FeRh (iron rhodium) (space group No. 129); r²SCAN; formation enthalpy -0.1 eV/atom
Cs4Mo4(NSO3)(SO4)7 (space group P1); r2SCAN+U; formation enthalpy -1.8 eV/atom
ZnSnSbP (space group Cc); r2SCAN+rVV10; formation enthalpy -0.1 eV/atom
Rb$_2$HfGeO$_5$ (space group No. 63); r²SCAN; formation enthalpy -2.5 eV/atom
Ni5Zn3GaAs (space group P4mm); r2SCAN+rVV10; formation enthalpy -0.2 eV/atom
Li$_2$Pd$_2$Zn (space group No. 139); r²SCAN; formation enthalpy -0.5 eV/atom
CsHf2Zr2N5 (space group R-3m); r2SCAN+rVV10; formation enthalpy -1.7 eV/atom
Al$_2$S$_3$ (aluminum sulfide) (space group No. 159); vdW-DF3-opt2; formation enthalpy -1.1 eV/atom; vs observed: Al2S3 (P61): formation enthalpy = -172.9 kcal/mol (298 K, combustion microbomb calorimetry)
YCuO$_3$ (space group No. 57); r2SCAN+U; formation enthalpy -2.3 eV/atom
Ni$_5$Zn$_3$Al$_2$ (space group No. 12); r²SCAN; formation enthalpy -0.4 eV/atom
Zr7Nb2N10 (space group P63/mmc); GGA-PBEsol; formation enthalpy -1.6 eV/atom
LiRh$_3$O$_6$ (space group No. 58); r²SCAN; formation enthalpy -1.1 eV/atom
Ce3ON3 (space group I-43m); r²SCAN; formation enthalpy -1.9 eV/atom
PbPd7BrF15 (space group R3); r2SCAN0; formation enthalpy -1.7 eV/atom
Pd$_4$Cd$_3$Al (space group No. 123); r²SCAN; formation enthalpy -0.5 eV/atom
AlTi3N2 (space group P63/mmc); r²SCAN; formation enthalpy -1.5 eV/atom